HSE06 hybrid DFT gives the CdTe3Zn2(100) surface [Cmc21, orthorhombic] (13.1-Å-thick slab) a calculated energy gap of 2.52 eV.

r2SCAN meta-GGA gives the AuFe2Rh(100) surface [I4/mmm, tetragonal] (5.7-Å-thick slab) a net spin moment of 1.84 μB per atom.

r2SCAN meta-GGA gives Ge2SiTi5 [Fmmm, orthorhombic] an a-axis lattice constant of 9.351 Å, a b-axis length of 9.353 Å and a length of lattice vector c of 11.58 Å.

HSE06 hybrid DFT gives the Ag2S6TeV3(10-10) surface [P-62m, hexagonal] (14.1-Å-thick slab) a calculated energy gap of 0.00 eV.

optB88-vdW predicts that a neutral Ga vacancy defect (Vac_Ga) (next to 6 Ga and 6 Ti) in CGaNbTi [P-6m2, hexagonal] (supercell size: 32 atoms, reference: pure elements) (remark: doubtful: it includes the strain energy of another functional's geometry) has a ΔE_f of 2.67 eV.

DD-RSH-CAM gives HS2Ta [R3m, rhombohedral] a calculated largest energy gap near the Fermi level of 2.727 eV and a calculated HOMO-LUMO energy gap ΔE_HL of 2.727 eV.

r2SCAN+rVV10 predicts that Al5Co2Ni2Ru [Amm2, orthorhombic] has an average DOS within approximately ±0.4 eV of the Fermi level of 0.348 states/eV per atom, a spin polarisation near the Fermi level of 16.82 % and a highest spin magnetic moment among all atomic sites of 0.877 Bohr magnetons.

rMS-RPBEl predicts that the (100) surface of Zn2Cr3O8 [C2/m] (4.7 Å film) has an E_vac − E_F of 5.01 eV.

r2SCAN+D3(BJ) predicts that BaIrO3 [P63mc, hexagonal] has an average DOS within approximately ±0.2 eV of the Fermi level of 0.473 states/eV per atom.

HSE06 hybrid DFT predicts that a neutral Cu vacancy defect (Vac_Cu) in CuIr2MgSc4 [R-3m, rhombohedral] (32-atom host supercell) has an average DOS within approximately ±0.4 eV of the Fermi level of 0.548 states/eV per atom.

rVV10 predicts that Cd replacing Ga (Cd_Ga) (site 6 of 8) in Ga8S2Se5Te [P1, triclinic] (substitution level 1/16) has an a-axis lattice constant of 3.878 Å, a b-axis length of 6.698 Å, a length of lattice vector c of 16.35 Å, an average distance from the dopant site to its 4 nearest neighbors of 2.625 Å and a ΔV_atom/V_atom of 0.011 %.

HSE06 hybrid DFT gives a neutral Mo vacancy in NbW5Mo2 [C2/m] (24-atom cell, from the pure elements) (remark: doubtful: it includes the strain energy of another functional's geometry) a ΔE_f of 4.52 eV.